antiparallel bilayer of MoSe2 in AbA CbC stacking, sites labeled bottom to top, uppercase for anions and lowercase for cations / rev-vdW-DF2 (remark: not checked against measurements; sensitive to the choice of valence shells) / energy relative to AbA BaB stacking: 23.36 meV per unit cell / vdW gap d$_{vdW}$ (atomic plane to atomic plane): 3.246 Å
hydrogen-covered silicon (001) 2×1 surface, reaction GaCl3(g) + H* → GaCl2* + HCl(g) (exchange with a surface group; the two bonds swap partners) at a surface Ge atom next to Si, 2.36 nm² surface cell / ωB97M-V//r²SCAN+rVV10 with a CCSD(T) cluster correction (remark: not checked against measurements) / forward reaction barrier from the adsorbed state: 1.29 eV / relative energy of the transition state (zero = separated reactants): 0.61 eV / reverse barrier from the adsorbed products: 0.96 eV / ΔE‡_overall, largest rise from any state to a subsequent one, desorption step included: 1.29 eV
bare RuAl(110), surface Al atom (bonded to 6 Ru and 4 Al, and to W of the adsorbate; 0.1 Å below the adsorbate-free surface's top heavy atom; one of 2 alike) beside reacted WCl5 (split into Cl3W (on Al and Ru) and 2 × Cl (on Al and Ru)), coverage 1.00 per nm² / r²SCAN ΔSCF on r²SCAN+rVV10 geometries (remark: its lab check passed, but had no case like this; other products may be lower) / Al 2p3/2 BE shift from the substrate signal: 0.29 eV / initial-state term of ΔE$_B$(Al 2p3/2) relative to the substrate line: 0.47 eV / final-state term of ΔE$_B$(Al 2p3/2) relative to the substrate peak: -0.18 eV
oxygen ad-atom on a free-standing WSi$_2$N$_4$ sheet one layer thick / DFT-HSE06 (remark: such values missed their lab check) / (+/0) CTL above the VBM: -0.40 eV / (+/0) CTL below the CBM: 3.04 eV / charge-state transition energy E(+1/0) on the absolute vacuum scale: -5.88 eV / (0/−) CTL above the VBM: 0.55 eV / (0/−) CTL below the CBM: 2.09 eV / charge-state transition energy E(0/-1) on the absolute vacuum scale: -4.93 eV
gaseous N2, name: nitrogen / ωB97M-V//ωB97X-D3(BJ) (remark: unsure, as CCSD(T) disagrees; may be wrong, to judge by measurements) / VIE: 15.97 eV / adiabatic ionization potential: 15.95 eV
amorphous HfO$_2$ film surface with an areal OH density of 6.7/nm², reaction Hf(NMe2)4 → HfC8H24N4(H)* (in which the surface's O-H bond parts, with what it took from the surface in brackets; Hf(NMe2)4 = tetrakis(dimethylamido)hafnium) at a full inhibitor layer of trimethoxy(propyl)silane (bound by Si(nPr)(OMe)3 + H* → SiC5H13O2* + CH4O; 2.5 per nm²), less one molecule per cell,, 1.19 nm² slab cell, gas phase at 10 Pa / transition-state theory on ωB97M-V//r²SCAN+rVV10 (remark: not checked against measurements; one patch of a glass that a learned potential made; the product can fall back, so it assumes a further step that takes 1 s; with estimated vibrations) / log10 of the net turnover frequency in s⁻¹ at 150 °C, neglecting competing reactions: -9.3 / log10 of the net turnover frequency in s⁻¹ at 250 °C, neglecting competing reactions: -11.5 / log10 of the net turnover frequency in s⁻¹ at 350 °C, neglecting competing reactions: -13.0
c-[CCH$_2$CH$_2$CHCHCH$_2$CH$_2$CH]* + O* → c-[CCH$_2$CH$_2$CHCHCHCH$_2$CH]* + OH* on Rh(211) / harmonic transition-state theory on r²SCAN+rVV10//rev-vdW-DF2 (remark: the same calculation in rev-vdW-DF2 missed its lab check on barriers; a lower path, on which other bonds change too, may exist; the slab's lower magnetic state isn't used) / log10 of the forward rate constant in s⁻¹ at 200 °C, per site at unit coverages: -3.1 / log10 of the forward rate constant in s⁻¹ at 300 °C, per site at unit coverages: -0.4 / log10 of the forward rate constant in s⁻¹ at 400 °C, per site at unit coverages: 1.5 / log10(k$_{rev}$/s⁻¹) at 300 °C, per site at unit coverages: -4.4
amorphous SiOCN with 11 at.% H (Si$_{40}$O$_{40}$N$_{18}$C$_{10}$H$_{14}$ model), reaction Si-N + H2 → Si-H + H-N of one molecule with one Si-N bond, at one 1.75 Å bond picked for a low product, with the attacked Si bonded to 2 O and 2 N, and the leaving N to 3 Si at angles of 125° and 126° to the bond, with the molecule beside it, before it reacts / r²SCAN+rVV10 (remark: the glass is a bond-switching model) / net atomic charge on the attacked Si (Bader): 3.18 e / leaving N Bader charge: -2.29 e / Bader charge of the molecule's attacking hydrogen: 0.02 e / transferred-H Bader charge: -0.02 e
wurtzite AlN, silver replacing aluminum (AgAl), charge state -2 / DFT-r2SCAN (remark: such values missed their lab check) / N 1s BE(defective) − BE(pristine), initial state only, 3-atom mean for the lower-valued of 2 kinds of site at 2.2 Å from the defect centre: -1.87 eV / N 1s BE(defective) − BE(pristine), initial state only, single atom, higher-valued of 2 kinds of site at 2.2 Å from the defect centre: -1.51 eV
quartz (SiO$_2$) (P3$_2$21, trigonal), oxygen–tin complex (O$_\text{i}$–Sn$_\text{Si}$), charge +1, spin 1/2, about C1 symmetry, nucleus: Si with 4 O at 1.60 to 1.62 Å, 3.5 Å from the atom with the most spin / r²SCAN on HSE06 geometries (remark: the isotropic part lacks core polarization) / isotropic hyperfine interaction with the ²⁹Si nucleus: 0.95 MHz / ²⁹Si anisotropic hyperfine parameter b (with A∥ = a + 2b): -0.30 MHz
monoclinic ZrO$_2$, space group P21/c, doped with aluminum (12.5% of cation sites) and containing 3.12% compensating oxygen vacancies, fully relaxed, single Zr$_{28}$Al$_4$O$_{62}$ SQS / DFT-PBEsol (remark: not checked against measurements; the polar phase is strongly distorted) / energy difference from the polar Pca2_1 phase, E − E(Pca2_1): -30.3 meV per formula unit
perovskite SrTiO3 with 4 Hf for Ti in 8 formula units, one quasi-random cell, stress-free, space group Cc / r²SCAN+rVV10 (remark: not checked against measurements) / average Sr bond length: 2.727 Å / shortest Sr–X bond (X = any bonded atom): 2.471 Å / effective coordination number of Sr: 9.9 / max. Sr displacement from ideal site: 0.14 Å / average Ti bond length: 1.954 Å / shortest Ti–X bond (X = any bonded atom): 1.855 Å
interstitial O$_2$ in a-In$_2$O$_3$, for E$_F$ at the CB minimum and a reservoir of O$_2$ gas, at the edge of a void where it settles at charge 0 as triplet O$_2$, one O having zero metal coordination and its partner attached to In at 2.62 Å / HISS (remark: a learned potential made the glass; not checked against measurements, and a related check on crystals missed; without dispersion; one site in one model) / E^f (q = 0): 1.36 eV / E^f (q = -1): 0.94 eV / E^f (q = -2): -0.15 eV
gas-phase reaction Sn(iPr)(NMe2)3 + H2O → Sn(iPr)(NMe2)2(OH) + HNMe2 / CCSD(T)//PBE0-D3(BJ) (remark: not checked against measurements; the reactants first form a complex; the barrier from the reactants' complex may be much higher) / single-step enthalpy of the transition state relative to separated reactants at 298 K: 2.7 kJ/mol
clean amorphous InGaZnO$_4$, surface O atom (bonded to Ga, Zn and In, and to Mo of the adsorbate; 1.9 Å below the adsorbate-free surface's top heavy atom) beside intact adsorbed MoO2Cl2, coverage = 0.86/nm2 / r²SCAN ΔSCF on r²SCAN+rVV10 geometries (remark: its lab check passed, but had no case like this; one small patch, and a learned potential made the glass; partly dissociated, with a bond stretched by over 18%; at best metastable, as a reacted form is lower) / E$_B$(O 1s) (adsorbate-free surface E$_{vac}$ = 0, calibrated to one experimental line): 536.34 eV / O 1s BE shift from the substrate signal: 0.30 eV / initial-state term of ΔE$_B$(O 1s) relative to the substrate line: 0.36 eV / final-state term of ΔE$_B$(O 1s) relative to the substrate peak: -0.06 eV
one Rh atom on substrate-free monolayer 1H-MoS$_2$ with an isolated O_S point defect in the top S sublayer / RPBE on r²SCAN+rVV10 geometries (remark: the same calculation in r2SCAN+rVV10 missed its lab check) / maximum binding energy over all sites, relative to the free atom (positive = bound): 2.38 eV / energy of the transition state for crossing the sheet, with the free atom as zero: 1.70 eV / energy change from an adatom on the pristine sheet to the most stable site: -0.02 eV / energy difference between the penetration transition state and an adatom on the pristine sheet, positive if the transition state is higher: 4.05 eV